Crystal	Space group	Case	Theory	Remark	Result
Lu2MgFe2H12	P-4m2	temperature: 300	Boltzmann equation in PET-MAD, on a structure that the potential relaxed and DFT didn't	-	mean lattice thermal conductivity κL at room temperature (BTE, machine learning potential) 6.19 W m⁻¹ K⁻¹; MLIP-BTE lattice thermal conductivity κL in the best-conducting direction at room temperature 6.69 W m⁻¹ K⁻¹; lowest directional lattice thermal conductivity at room temperature from the Boltzmann transport equation with a machine-learning interatomic potential 5.19 W m⁻¹ K⁻¹; ratio of largest to smallest principal lattice thermal conductivity at room temperature from the phonon Boltzmann equation with a machine-learnt potential 1.29; Tr(κL)/3 of the isotope-pure crystal at room temperature from the phonon Boltzmann equation with an ML interatomic potential 6.22 W m⁻¹ K⁻¹; MLIP-predicted mean relative line width of the phonon modes at room temperature from the Peierls-Boltzmann equation 3.40 %
tetragonal Fe3Pd2	P4/mmm	-	r2SCAN	-	net spin moment 1.96 Bohr magnetons per atom
chalcopyrite BCuS2	-	wavelength: 355, thickness: 2000, diameter: 80, bias: 5, gap: HSE06, bands: semilocal, shift: 0.39	HSE06, with a shift set by hand	with an input set by hand	calculated absorber energy bandgap (Eg) in the photodiode 3.15 eV
rhombohedral AsC3Th4	R-3m	-	PBEsol	-	E_f -0.55 eV per atom
tetragonal C2NbZr	P4/nmm	spin-orbit: if heavy	r2SCAN	-	ω_log (r2SCAN, with any SOC correction) 19.7 meV; clean-limit λL (r2SCAN, SOC-corrected where applicable) 54 nm; coherence length ξ of the defect-free superconductor from r2SCAN, with any correction for spin-orbit interaction 23 nm; superconducting gap variation across the Fermi surface (r2SCAN, SOC-corrected where applicable) 59 %; electron–phonon coupling constant times mean square phonon energy (r2SCAN, including any spin–orbit correction) 1352 meV²
hexagonal BIr3Zr5	P63/mcm	-	PBEsol	-	volume 17.2 Å3/atom
rhombohedral NiO3Pt	R-3	temperature: 300	Boltzmann equation in r2SCAN+U	-	mean relative phonon linewidth at room temperature (BTE, r2SCAN+U) 0.75 %; relative contribution of phonon coherences to the lattice thermal conductivity at room temperature (BTE, r2SCAN+U) 0.64 %
RuCu7H6	Fm-3m	-	r2SCAN	-	mass per unit volume 8.23 g/cc; E_hull (compound itself excluded from the hull) 150 meV/atom; energy of cohesion 3.25 eV per atom; DOS at the Fermi level 0.19 per eV per atom
hexagonal GaHf3Sb3Sc2	P63/mcm	element: Sb	r2SCAN+rVV10, harmonic	-	single-axis r.m.s. atomic displacement √⟨u²⟩ of Sb at T = 298 K (r2SCAN with van der Waals correction) 0.071 Å
orthorhombic BeP2Si	Pna21	-	r2SCAN	-	mass per unit volume 2.46 g/cc; E_hull (compound itself excluded from the hull) 13 meV/atom; energy of cohesion 4.25 eV per atom
orthorhombic Pd9Zn10 (110)	Immm	-	r2SCAN	-	surface energy per unit area 1.31 J m-2
orthorhombic Cl2Fr4Se	Cmmm	-	r2SCAN+rVV10	-	net spin moment 0.00 Bohr magnetons per atom